Relaxed structures from a DFT study of an N vacancy near the interface of Al2O3 on Al0.25Ga0.75N(0001)

They can include metastable forms and reference structures, such as a clean host or a free molecule. Learned potentials proposed many of the starting structures, and made any amorphous part.

A periodic cell (Al71Ga56H4N74O79, charge +2, net moment 1 μB), relaxed in HSE06:
284
Lattice="11.4785 0 0 -0.4415 11.47 0 -0.3357 -0.4538 23.5157" pbc="T T T"
N 3.488 0.884 0.015
N 2.523 3.995 0.114
N 10.938 4.785 0.113
N 7.84 5.498 0.077
N 0.795 10.088 0.068
N 0.364 1.677 0.213
N 8.729 2.388 0.167
N 4.703 6.298 0.208
N 6.92 8.581 0.198
N 6.54 0.137 0.333
N 1.729 7.077 0.288
N 10.035 7.843 0.328
N 3.945 9.332 0.257
N 9.112 10.919 0.337
N 5.598 3.159 0.632
Ga 2.186 2.174 0.732
Ga 7.432 3.735 0.71
Al 5.157 1.364 0.766
Ga 10.487 2.996 0.756
Ga 4.258 4.521 0.785
Ga 1.204 5.253 0.8
Ga 9.574 6.005 0.808
Ga 6.536 6.761 0.789
Al 3.476 7.583 0.849
Ga 2.554 10.615 0.756
Ga 10.953 11.333 0.812
Al 8.282 0.707 0.896
Ga 0.348 8.35 0.85
Ga 8.665 9.09 0.902
Al 5.665 9.814 0.873
N 5.15 1.3 2.736
N 2.158 2.163 2.714
N 10.52 2.959 2.718
Ga 5.631 3.172 2.712
N 3.394 7.56 2.743
N 2.538 10.659 2.728
N 8.236 0.676 2.78
N 7.458 3.733 2.765
N 4.269 4.525 2.793
N 1.228 5.294 2.762
N 9.608 6.012 2.772
N 6.518 6.786 2.752
N 0.388 8.299 2.796
N 8.722 9.084 2.823
N 5.66 9.873 2.766
N 10.944 11.364 2.759
Ga 3.861 9.365 3.347
Al 6.509 0.156 3.363
Al 3.423 0.91 3.356
Ga 0.366 1.686 3.357
Ga 8.752 2.455 3.373
Ga 2.525 3.968 3.359
Ga 10.941 4.741 3.379
Ga 7.836 5.511 3.374
Ga 4.748 6.297 3.366
Al 1.675 7.038 3.373
Ga 10.068 7.803 3.381
Ga 6.955 8.568 3.409
Ga 0.799 10.104 3.397
Ga 9.164 10.879 3.398
N 6.532 0.179 5.266
N 3.394 0.893 5.278
N 0.319 1.711 5.321
N 8.792 2.458 5.338
N 2.535 3.96 5.316
N 10.921 4.697 5.348
N 7.808 5.547 5.333
N 4.799 6.318 5.329
N 1.664 7.027 5.279
N 10.034 7.836 5.337
N 3.84 9.389 5.306
N 0.819 10.119 5.347
N 6.991 8.553 5.365
N 9.171 10.834 5.354
Ga 9.63 6.041 5.942
Al 6.533 6.81 5.94
Ga 3.409 7.601 5.932
Ga 0.344 8.323 5.946
Al 8.738 9.082 5.944
Ga 5.635 9.834 5.934
Al 2.531 10.605 5.943
Ga 11.388 -0.091 5.976
Ga 8.301 0.662 5.961
Ga 5.135 1.261 5.97
Ga 2.084 2.182 5.98
Al 10.533 2.947 5.968
Ga 7.59 3.78 5.992
Ga 4.2 4.618 5.951
Ga 1.199 5.262 5.97
N 4.274 4.494 7.843
N 6.538 6.807 7.815
N 8.757 9.095 7.836
N 2.57 10.605 7.835
N -0.054 -0.055 7.929
N 8.291 0.699 7.904
N 5.164 1.444 7.863
N 2.059 2.223 7.94
N 10.505 2.901 7.871
N 7.447 3.698 7.887
N 1.255 5.223 7.934
N 9.623 6.008 7.875
N 3.435 7.621 7.875
N 0.352 8.311 7.89
N 5.589 9.875 7.871
Ga 4.767 6.318 8.443
Ga 6.52 0.178 8.533
Ga 3.38 0.913 8.54
Al 8.768 2.431 8.491
Ga 5.633 3.235 8.45
Al 2.561 3.962 8.507
Ga 10.911 4.716 8.529
Ga 7.85 5.544 8.502
Ga 1.68 7.053 8.527
Ga 10.065 7.795 8.524
Ga 6.971 8.621 8.463
Al 3.859 9.377 8.487
Ga 9.206 10.875 8.524
Al 0.33 1.68 8.568
Ga 0.807 10.088 8.553
N 4.772 6.278 10.345
N 8.784 2.468 10.358
N 5.611 3.269 10.37
N 2.659 3.978 10.401
N 7.816 5.537 10.431
N 6.942 8.698 10.387
N 3.858 9.411 10.372
N 6.465 0.205 10.475
N 3.372 0.89 10.49
N 0.308 1.678 10.507
N 10.883 4.698 10.488
N 1.698 7.028 10.488
N 10.067 7.76 10.461
N 0.851 10.041 10.508
N 9.219 10.881 10.462
Ga 7.412 3.716 10.929
Ga 1.241 5.202 10.908
Ga 5.128 1.512 11.039
Al 4.39 4.56 10.997
Ga 6.506 6.866 10.982
Ga 3.496 7.598 10.99
Ga 8.752 9.105 11.022
Al 5.595 9.904 11.005
Ga 8.288 0.683 11.078
Ga 2.086 2.228 11.086
Al 10.467 2.932 11.059
Al 2.554 10.593 11.118
Ga -0.056 -0.189 11.204
Ga 9.549 6.014 11.188
Ga 0.344 8.255 11.163
H 8.315 0.706 12.615
O 7.346 3.364 12.749
O 4.763 4.769 12.747
O 1.174 4.993 12.73
O 6.604 7.351 12.737
O 5.326 9.908 12.737
O 4.744 2.026 12.84
O 3.884 7.475 12.783
O 9.075 8.953 12.836
O 10.415 2.98 12.876
O 2.585 10.772 12.902
O 1.879 2.429 12.996
O 9.016 6.118 13.007
O -0.242 10.721 13.001
O 0.248 7.872 13.052
Al 5.701 3.385 13.623
Al 8.159 7.645 13.574
Al 0.516 3.572 13.678
Al 5.325 8.299 13.707
Al 8.767 2.849 13.753
Al 4.009 6.034 13.806
Al 0.856 6.377 13.794
Al 4.153 10.739 13.839
Al 3.332 2.156 13.98
Al 10.578 9.179 13.966
Al 1.141 11.139 14.193
O 8.706 1.28 14.623
O -0.347 5.356 14.601
O 2.425 6.169 14.66
O 5.567 0.398 14.804
O 4.156 3.541 14.817
Al 9.356 5.715 14.785
O 6.973 8.571 14.76
O 5.113 6.782 14.923
O 4.241 9.31 14.871
O 3.126 0.658 14.964
O 9.047 3.962 15.046
O 9.626 7.607 14.991
O 0.449 0.79 15.081
O 6.711 2.913 15.073
O 0.75 9.639 15.133
O 9.484 10.19 15.128
Al 10.173 0.439 15.267
Al 7.062 1.088 15.43
O 0.844 3.349 15.41
O 7.555 5.877 15.492
Al 8.011 9.547 15.849
Al 6.523 7.241 16.005
Al 7.53 4.159 16.142
Al 4.539 0.737 16.326
Al -0.114 4.743 16.335
Al 2.363 6.349 16.427
O 7.283 11.02 16.413
Al 0.529 1.932 16.546
Al 4.357 3.864 16.552
Al 4.031 9.029 16.557
O 10.304 1.285 16.79
O 9.755 5.695 16.826
O 2.518 8.099 16.751
Al 0.991 9.108 16.784
O 0.751 6.135 16.884
Al 9.656 7.478 16.905
O 6.152 1.341 17.028
O 3.8 2.256 17.048
O 7.997 8.17 16.98
O 5.939 4.481 17.133
O 5.32 7.96 17.224
O 3.27 5.097 17.291
O 10.811 8.779 17.32
O 3.949 10.666 17.299
O -0.208 3.413 17.563
O 8.479 3.717 17.662
Al 7.162 0.293 17.926
O 1.516 1.317 17.991
Al 9.599 2.393 17.956
O 1.567 9.812 18.376
Al 3.109 2.18 18.648
Al 9.08 5.258 18.554
O 8.468 1.124 18.666
Al 5.899 4.629 18.914
O 9.725 7.112 18.876
Al 5.065 7.612 18.943
Al 10.267 9.206 18.99
Al 1.505 -0.1 19.127
O 5.893 10.726 19.095
O 2.095 3.573 19.214
Al 2.93 5.213 19.221
O 8.672 10.03 19.23
Al 4.073 10.583 19.206
O -0.644 10.925 19.208
O 4.8 3.252 19.348
Al 0.257 3.37 19.347
O 4.655 5.942 19.284
O 3.737 8.744 19.276
O 1.683 6.557 19.366
O 3.392 0.565 19.478
O 10.55 2.06 19.485
O 10.623 4.836 19.523
Al 1.942 8.363 19.532
Al 9.827 0.395 19.571
O 7.501 5.132 19.562
Al -0.186 6.575 19.704
Al 7.094 9.624 19.741
O 6.485 8.03 19.82
O 0.116 8.431 19.968
O 1.595 -0.33 21.031
Al 5.196 2.89 21.043
O 3.053 5.029 21.149
O 0.55 3.525 21.225
O 3.982 10.539 21.187
O 9.247 0.532 21.297
O 6.629 2.005 21.331
O 2.045 8.592 21.352
Al 3.209 0.392 21.541
O 3.519 2.247 21.472
O 8.897 3.753 21.475
O 5.755 4.622 21.456
Al 7.559 5.033 21.503
O 10.803 6.282 21.467
O 7.218 9.677 21.515
O 7.996 6.826 21.612
O 4.816 7.549 21.609
O 10.008 9.195 21.63
Al 0.471 9.52 21.628
Al 2.252 3.557 21.74
Al 10.572 4.457 21.698
Al 8.29 2.031 21.785
Al 6.614 7.99 21.757
Al 4.459 5.805 21.85
Al 3.668 8.926 21.896
Al 9.611 7.453 22.012
Al 8.734 10.393 22.03
H 0.024 1.202 22.709
H 6.231 -0.336 22.824
H 1.361 6.65 22.784

A periodic cell (Al71Ga56H4N74O79, charge +1), relaxed in HSE06:
284
Lattice="11.4785 0 0 -0.4415 11.47 0 -0.3357 -0.4538 23.5157" pbc="T T T"
N 3.489 0.884 0.016
N 2.522 3.995 0.116
N 10.939 4.785 0.122
N 7.841 5.499 0.073
N 0.797 10.088 0.072
N 0.364 1.677 0.219
N 8.73 2.388 0.166
N 4.703 6.299 0.208
N 6.919 8.583 0.199
N 6.54 0.138 0.333
N 1.731 7.077 0.295
N 10.036 7.842 0.331
N 3.946 9.332 0.262
N 9.113 10.92 0.34
N 5.598 3.16 0.615
Ga 2.187 2.175 0.744
Ga 7.429 3.736 0.719
Al 5.158 1.368 0.773
Ga 10.484 2.995 0.77
Ga 4.262 4.518 0.792
Ga 1.207 5.251 0.815
Ga 9.572 6.005 0.821
Ga 6.536 6.76 0.798
Ga 2.556 10.617 0.77
Ga 10.954 11.334 0.823
Al 8.281 0.709 0.904
Al 3.479 7.582 0.862
Ga 0.349 8.35 0.863
Ga 8.665 9.09 0.911
Al 5.666 9.817 0.883
N 5.15 1.303 2.729
N 2.158 2.163 2.719
N 10.516 2.959 2.724
Ga 5.632 3.174 2.741
N 3.397 7.558 2.75
N 2.541 10.661 2.735
N 8.235 0.677 2.782
N 7.459 3.736 2.752
N 4.269 4.526 2.781
N 1.232 5.292 2.77
N 9.607 6.011 2.778
N 6.518 6.787 2.753
N 0.389 8.3 2.804
N 8.722 9.084 2.828
N 5.661 9.877 2.77
N 10.945 11.364 2.765
Al 6.507 0.161 3.38
Al 3.428 0.914 3.376
Ga 0.364 1.689 3.369
Ga 8.744 2.459 3.395
Ga 2.534 3.967 3.382
Ga 10.943 4.741 3.394
Ga 7.833 5.508 3.396
Ga 4.751 6.29 3.389
Al 1.678 7.037 3.385
Ga 10.067 7.801 3.396
Ga 6.953 8.568 3.422
Ga 3.863 9.363 3.363
Ga 0.803 10.106 3.411
Ga 9.162 10.881 3.407
N 6.518 0.204 5.274
N 3.417 0.91 5.286
N 0.306 1.719 5.327
N 8.759 2.476 5.348
N 2.569 3.959 5.328
N 7.796 5.527 5.343
N 4.805 6.284 5.339
N 1.668 7.026 5.283
N 10.032 7.828 5.346
N 3.841 9.377 5.313
N 10.934 4.699 5.354
N 6.984 8.561 5.372
N 0.831 10.125 5.356
N 9.171 10.834 5.359
Ga 5.188 1.484 5.92
Ga 7.371 3.72 5.946
Ga 4.365 4.456 5.911
Ga 9.609 6.014 5.942
Al 6.531 6.805 5.937
Ga 3.428 7.568 5.933
Ga 0.349 8.321 5.948
Al 8.735 9.08 5.946
Ga 5.626 9.871 5.935
Al 2.558 10.627 5.944
Ga 11.389 -0.088 5.977
Ga 8.29 0.672 5.954
Ga 2.088 2.185 5.972
Al 10.499 2.957 5.969
Ga 1.233 5.248 5.97
N 4.279 4.487 7.848
N 6.537 6.808 7.816
N 8.757 9.096 7.839
N 2.571 10.604 7.838
N -0.055 -0.055 7.93
N 8.29 0.701 7.903
N 5.165 1.452 7.866
N 2.058 2.223 7.94
N 10.502 2.902 7.873
N 7.435 3.697 7.889
N 1.257 5.223 7.938
N 9.623 6.008 7.877
N 3.436 7.618 7.878
N 0.353 8.312 7.893
N 5.588 9.876 7.875
Ga 4.762 6.298 8.425
Ga 6.507 0.189 8.514
Ga 3.397 0.918 8.521
Al 8.755 2.444 8.474
Ga 5.631 3.234 8.471
Al 2.575 3.965 8.491
Ga 10.913 4.716 8.519
Ga 7.845 5.526 8.482
Ga 1.682 7.051 8.52
Ga 10.063 7.792 8.515
Ga 6.966 8.619 8.454
Al 3.86 9.375 8.48
Ga 0.811 10.091 8.546
Ga 9.201 10.881 8.516
Al 0.331 1.684 8.558
N 4.772 6.277 10.34
N 8.783 2.47 10.352
N 5.61 3.269 10.395
N 2.658 3.978 10.399
N 7.816 5.538 10.425
N 6.943 8.698 10.384
N 3.858 9.41 10.371
N 6.466 0.204 10.471
N 3.373 0.889 10.485
N 0.308 1.678 10.504
N 10.882 4.698 10.485
N 1.698 7.027 10.489
N 10.067 7.761 10.459
N 0.852 10.042 10.507
N 9.219 10.883 10.46
Ga 7.414 3.718 10.924
Ga 1.241 5.199 10.899
Ga 5.13 1.508 11.034
Al 10.465 2.932 11.047
Al 4.388 4.562 10.992
Ga 6.506 6.865 10.967
Ga 3.499 7.596 10.979
Ga 8.751 9.106 11.01
Al 5.597 9.906 10.995
Ga 8.287 0.687 11.066
Ga 2.089 2.227 11.069
Al 2.556 10.596 11.11
Ga -0.056 -0.187 11.194
Ga 9.546 6.014 11.174
Ga 0.344 8.255 11.152
H 8.322 0.721 12.605
O 4.754 4.767 12.749
O 1.167 4.989 12.728
O 6.601 7.347 12.731
O 5.329 9.905 12.732
O 4.75 2.017 12.847
O 7.35 3.371 12.753
O 3.879 7.476 12.78
O 9.072 8.957 12.831
O 10.418 2.977 12.872
O 2.586 10.775 12.901
O 1.883 2.423 12.993
O 9.016 6.122 13.004
O -0.242 10.723 12.999
O 0.245 7.875 13.051
Al 5.702 3.385 13.616
Al 8.156 7.647 13.561
Al 8.772 2.849 13.745
Al 0.525 3.558 13.665
Al 5.322 8.296 13.696
Al 4.003 6.035 13.802
Al 0.85 6.376 13.785
Al 4.158 10.736 13.83
Al 3.336 2.153 13.974
Al 10.576 9.183 13.954
Al 1.143 11.141 14.187
O 8.707 1.285 14.627
O -0.352 5.373 14.608
O 2.419 6.169 14.658
O 5.568 0.391 14.806
O 4.153 3.538 14.818
Al 9.351 5.718 14.778
O 6.971 8.568 14.755
O 5.109 6.781 14.921
O 4.241 9.308 14.867
O 3.124 0.662 14.969
O 9.046 3.963 15.042
O 9.617 7.611 14.991
O 0.45 0.793 15.076
O 6.705 2.912 15.076
O 0.754 9.645 15.134
O 9.485 10.191 15.123
Al 10.174 0.44 15.262
Al 7.06 1.089 15.428
O 0.835 3.351 15.403
O 7.551 5.874 15.495
Al 8.012 9.544 15.84
Al 6.519 7.241 15.999
Al 7.529 4.156 16.14
Al 4.537 0.735 16.323
Al -0.12 4.744 16.331
Al 2.359 6.345 16.424
O 7.284 11.016 16.408
Al 0.53 1.933 16.542
Al 4.359 3.861 16.551
Al 4.029 9.027 16.552
O 2.516 8.096 16.747
O 10.307 1.28 16.788
O 9.751 5.698 16.829
Al 0.992 9.111 16.782
O 0.752 6.124 16.897
Al 9.652 7.48 16.902
O 6.152 1.336 17.028
O 7.993 8.172 16.979
O 3.804 2.254 17.053
O 5.94 4.475 17.139
O 5.318 7.959 17.221
O 3.272 5.097 17.288
O 10.812 8.777 17.318
O 3.948 10.662 17.297
O -0.211 3.409 17.558
O 8.481 3.713 17.659
Al 7.164 0.287 17.922
O 1.516 1.316 17.989
Al 9.601 2.39 17.953
O 1.567 9.811 18.376
Al 9.079 5.257 18.552
O 8.471 1.12 18.661
Al 3.111 2.18 18.652
Al 5.899 4.627 18.921
O 9.724 7.122 18.877
Al 5.065 7.612 18.942
Al 10.266 9.2 18.99
Al 1.505 -0.101 19.127
O 5.893 10.723 19.093
O 2.092 3.575 19.206
Al 2.93 5.213 19.22
O 8.672 10.028 19.226
Al 4.072 10.581 19.205
O -0.644 10.923 19.207
Al 0.254 3.375 19.345
O 4.654 5.942 19.279
O 3.736 8.743 19.271
O 4.798 3.251 19.355
O 1.685 6.558 19.37
O 3.392 0.562 19.475
O 10.551 2.06 19.483
O 10.625 4.842 19.509
Al 1.942 8.363 19.534
Al 9.827 0.394 19.571
O 7.504 5.131 19.561
Al -0.187 6.574 19.702
Al 7.095 9.622 19.741
O 6.484 8.03 19.819
O 0.118 8.43 19.969
O 1.595 -0.331 21.03
Al 5.196 2.891 21.054
O 3.056 5.026 21.148
O 0.55 3.532 21.222
O 3.981 10.537 21.186
O 9.247 0.53 21.295
O 6.635 2.009 21.319
O 2.046 8.594 21.353
O 3.513 2.245 21.468
O 8.902 3.754 21.476
O 5.756 4.627 21.451
Al 7.562 5.035 21.514
O 10.8 6.279 21.465
O 7.221 9.676 21.513
Al 3.207 0.39 21.551
O 7.998 6.83 21.61
O 4.814 7.55 21.607
O 10.009 9.195 21.629
Al 0.472 9.521 21.637
Al 2.251 3.558 21.748
Al 10.574 4.456 21.717
Al 8.292 2.033 21.791
Al 6.614 7.991 21.764
Al 4.458 5.806 21.858
Al 3.668 8.927 21.906
Al 9.612 7.453 22.018
Al 8.735 10.394 22.036
H 0.023 1.204 22.715
H 6.231 -0.336 22.825
H 1.363 6.649 22.792

A periodic cell (Al71Ga56H4N74O79, charge +1), relaxed in HSE06:
284
Lattice="11.4785 0 0 -0.4415 11.47 0 -0.3357 -0.4538 23.5157" pbc="T T T"
N 3.485 0.885 0.023
N 5.572 3.178 0.083
N 2.526 3.999 0.126
N 10.944 4.795 0.117
N 7.836 5.494 0.087
N 0.797 10.091 0.07
N 0.351 1.683 0.206
N 8.717 2.4 0.165
N 4.705 6.289 0.217
N 6.915 8.593 0.195
N 6.528 0.163 0.331
N 1.729 7.082 0.287
N 10.034 7.843 0.333
N 3.941 9.329 0.259
N 9.109 10.922 0.332
Al 5.166 1.454 0.717
Ga 2.176 2.178 0.719
Ga 10.472 3.008 0.749
Ga 7.344 3.718 0.677
Ga 4.311 4.466 0.76
Ga 1.214 5.256 0.799
Ga 9.568 6 0.807
Ga 6.533 6.766 0.781
Al 3.48 7.576 0.848
Ga 2.559 10.622 0.757
Ga 10.951 11.339 0.805
Al 8.279 0.717 0.882
Ga 0.349 8.353 0.852
Ga 8.662 9.094 0.898
Al 5.658 9.834 0.863
N 5.163 1.394 2.693
N 2.145 2.169 2.702
N 10.507 2.971 2.71
N 7.387 3.724 2.721
N 6.516 6.801 2.743
N 3.393 7.559 2.74
N 2.546 10.67 2.725
N 8.236 0.683 2.765
N 4.308 4.489 2.752
N 1.234 5.301 2.76
N 9.604 6.012 2.769
N 0.387 8.306 2.797
N 8.718 9.09 2.818
N 5.653 9.895 2.754
N 10.942 11.371 2.752
Ga 5.626 3.19 3.24
Al 6.503 0.18 3.337
Al 3.425 0.93 3.335
Ga 2.531 3.971 3.341
Ga 4.749 6.293 3.349
Ga 3.861 9.367 3.345
Ga 0.355 1.695 3.35
Ga 8.735 2.468 3.35
Ga 10.943 4.747 3.378
Ga 7.827 5.513 3.354
Al 1.675 7.044 3.373
Ga 10.063 7.807 3.379
Ga 6.949 8.583 3.403
Ga 0.802 10.115 3.395
Ga 9.161 10.887 3.39
N 6.515 0.203 5.24
N 3.409 0.91 5.255
N 0.306 1.722 5.311
N 8.766 2.478 5.314
N 2.554 3.967 5.296
N 10.928 4.704 5.341
N 7.798 5.538 5.312
N 4.799 6.296 5.309
N 1.664 7.033 5.274
N 10.029 7.836 5.333
N 3.839 9.385 5.298
N 0.825 10.13 5.343
N 9.167 10.841 5.345
N 6.982 8.566 5.356
Ga 8.288 0.676 5.933
Ga 5.168 1.427 5.901
Ga 7.446 3.747 5.932
Ga 4.306 4.512 5.894
Ga 9.612 6.029 5.925
Al 6.528 6.811 5.915
Ga 3.421 7.582 5.918
Ga 0.345 8.329 5.937
Al 8.732 9.087 5.932
Ga 5.625 9.869 5.916
Al 2.549 10.627 5.926
Ga 11.386 -0.083 5.965
Ga 2.084 2.19 5.952
Al 10.506 2.96 5.951
Ga 1.22 5.258 5.954
N 5.162 1.461 7.835
N 4.278 4.489 7.818
N 6.534 6.811 7.797
N 8.754 9.1 7.826
N 2.57 10.611 7.822
N -0.057 -0.05 7.919
N 8.286 0.707 7.883
N 2.056 2.228 7.92
N 10.497 2.906 7.856
N 7.429 3.701 7.86
N 1.255 5.226 7.923
N 9.618 6.011 7.862
N 3.435 7.622 7.865
N 0.35 8.316 7.883
N 5.585 9.883 7.858
Ga 4.762 6.306 8.418
Ga 6.964 8.625 8.442
Ga 6.505 0.194 8.503
Ga 3.39 0.924 8.512
Al 0.328 1.689 8.549
Al 8.753 2.445 8.464
Ga 5.627 3.238 8.454
Al 2.569 3.968 8.482
Ga 10.909 4.719 8.51
Ga 7.843 5.535 8.475
Ga 1.68 7.056 8.511
Ga 10.06 7.796 8.508
Al 3.857 9.381 8.47
Ga 0.809 10.095 8.539
Ga 9.198 10.884 8.506
N 8.776 2.475 10.34
N 4.771 6.277 10.331
N 5.606 3.273 10.376
N 2.657 3.982 10.386
N 7.812 5.538 10.415
N 6.939 8.702 10.371
N 3.856 9.415 10.362
N 9.216 10.886 10.449
N 6.459 0.211 10.456
N 3.37 0.895 10.474
N 0.305 1.684 10.494
N 10.878 4.701 10.475
N 1.696 7.031 10.478
N 10.063 7.761 10.451
N 0.852 10.046 10.5
Ga 7.408 3.719 10.926
Ga 1.237 5.203 10.894
Ga 5.123 1.515 11.034
Al 10.46 2.935 11.047
Al 4.385 4.563 10.993
Ga 6.505 6.87 10.963
Ga 3.497 7.599 10.974
Ga 8.749 9.109 11.006
Al 5.594 9.91 10.989
Ga 8.282 0.69 11.058
Ga 2.085 2.233 11.072
Ga 0.342 8.257 11.149
Al 2.555 10.602 11.111
Ga -0.057 -0.183 11.189
Ga 9.542 6.014 11.177
H 8.31 0.717 12.596
O 1.162 4.993 12.719
O 6.611 7.353 12.723
O 5.335 9.911 12.726
O 4.738 2.025 12.843
O 7.337 3.365 12.75
O 4.744 4.763 12.752
O 3.889 7.48 12.77
O 9.08 8.957 12.823
O 10.405 2.98 12.868
O 2.595 10.788 12.903
O 1.878 2.432 12.988
O 9.009 6.111 13.005
O 0.243 7.873 13.046
O -0.235 10.727 12.99
Al 5.694 3.382 13.632
Al 8.169 7.647 13.562
Al 0.509 3.571 13.673
Al 5.333 8.297 13.696
Al 8.758 2.848 13.755
Al 4.003 6.043 13.799
Al 0.843 6.373 13.789
Al 4.167 10.737 13.835
Al 3.326 2.159 13.985
Al 10.585 9.192 13.951
Al 1.145 11.15 14.193
O 8.701 1.275 14.621
O -0.358 5.347 14.593
O 2.419 6.17 14.648
O 5.555 0.401 14.814
O 4.158 3.525 14.843
Al 9.339 5.703 14.796
O 6.978 8.563 14.753
O 5.115 6.783 14.912
O 4.252 9.307 14.865
O 3.112 0.678 14.987
O 9.604 7.597 14.987
O 0.451 0.794 15.075
O 6.705 2.909 15.081
O 9.032 3.954 15.053
O 0.751 9.641 15.123
O 9.488 10.193 15.117
Al 10.177 0.444 15.266
Al 7.057 1.081 15.435
O 0.848 3.349 15.404
O 7.531 5.852 15.53
Al 8.018 9.541 15.841
Al 6.52 7.24 16.008
Al 7.51 4.139 16.18
Al -0.113 4.74 16.331
Al 4.527 0.749 16.352
Al 2.364 6.347 16.42
O 7.283 11.01 16.408
Al 0.554 1.931 16.561
Al 4.355 3.856 16.585
Al 4.036 9.027 16.554
O 2.522 8.098 16.732
O 10.317 1.287 16.785
O 9.755 5.687 16.818
Al 0.993 9.101 16.773
O 0.747 6.144 16.862
Al 9.65 7.467 16.909
O 6.16 1.331 17.033
O 7.994 8.172 16.979
O 3.821 2.259 17.128
O 5.933 4.416 17.223
O 5.315 7.945 17.224
O 3.271 5.108 17.292
O 10.809 8.772 17.305
O 3.956 10.658 17.3
O -0.199 3.415 17.56
O 8.493 3.705 17.67
Al 7.169 0.282 17.93
O 1.52 1.334 18.01
Al 9.612 2.385 17.956
O 1.564 9.802 18.364
Al 9.081 5.244 18.561
O 8.489 1.103 18.653
Al 3.242 2.224 18.794
O 9.724 7.102 18.864
Al 5.064 7.584 18.944
Al 5.886 4.548 19.036
Al 10.282 9.216 18.974
Al 1.521 -0.089 19.106
O 5.902 10.704 19.09
O 2.104 3.59 19.228
Al 2.924 5.22 19.244
O 8.685 10.016 19.233
Al 4.083 10.567 19.212
O -0.634 10.928 19.185
Al 0.275 3.361 19.342
O 4.647 5.919 19.306
O 3.739 8.73 19.272
O 1.678 6.561 19.361
O 3.396 0.524 19.479
O 10.552 2.063 19.487
O 4.784 3.195 19.524
O 10.636 4.836 19.517
Al 1.939 8.365 19.529
Al 9.843 0.393 19.571
O 7.52 5.115 19.579
Al -0.189 6.573 19.699
Al 7.105 9.604 19.732
O 6.484 8.015 19.819
O 0.111 8.429 19.961
O 1.58 -0.349 21.024
O 6.697 1.997 21.247
O 0.54 3.521 21.228
O 3.039 5.038 21.18
O 3.98 10.528 21.198
O 9.28 0.528 21.299
O 3.409 2.202 21.442
Al 5.209 2.858 21.38
O 5.781 4.672 21.441
O 2.039 8.584 21.351
Al 3.18 0.372 21.542
O 8.919 3.763 21.487
Al 7.577 5.04 21.508
O 10.806 6.288 21.465
O 7.225 9.671 21.505
O 8.005 6.835 21.618
O 4.814 7.553 21.613
O 10.016 9.193 21.637
Al 0.467 9.515 21.629
Al 2.234 3.553 21.747
Al 10.581 4.463 21.702
Al 8.319 2.035 21.777
Al 6.614 7.989 21.758
Al 4.46 5.809 21.857
Al 3.662 8.919 21.901
Al 9.617 7.456 22.018
Al 8.739 10.391 22.024
H 0.007 1.208 22.702
H 6.22 -0.312 22.822
H 1.363 6.654 22.784
